With DD-RSH-CAM, we obtain for SnSr4O6 in R-3c, #167 a calculated largest energy gap near the Fermi level of 6.214 eV and a calculated gap between the highest occupied and lowest unoccupied levels of 6.214 eV.
With PBEsol+DMFT, we obtain for MnV3O8 in C2, #5 (remark: not the ground state) a maximum PM-phase persistent d-shell moment of 4.645 Bohr magnetons and a largest instantaneous d-shell magnetic moment of 4.684 Bohr magnetons.
With DFT-HSE06, we obtain for the (010) KAsF6 surface in C2/m, #12 (film thickness 7.7 Å) a specific surface energy of 0.1 J m-2.
Calculations on the (100) Ga4Ti2La surface in I4/mmm, #139 (film thickness 13.7 Å) with DFT-r2SCAN yield a workfunction of 4.4 eV.
With r²SCAN+SOC, we obtain for the (110) AuNb3 surface in P4/mmm, #123 (film thickness 9.5 Å) a workfunction of 4.4 eV.
With r²SCAN-L, we obtain for Al3Pt2 in P-3m1, #164 an electronic density of states near the Fermi level (within about 0.4 eV) of 0.189 states/eV per atom.
With DFT-r2SCAN, we obtain for the point defect V_La^{0} in Al3RhLa3Ge2 in P31m, #157 (27-atom simulation cell) an electronic density of states near the Fermi level (within about 0.4 eV) of 0.375 states/eV per atom.
With DFT-PBEsol, we obtain for Ca substituting for Y (12-fold site) in Y3Cu4Si4 in C2/m (1 in 9) an electronic density of states near the Fermi level (within about 0.4 eV) of 0.290 states/eV per atom.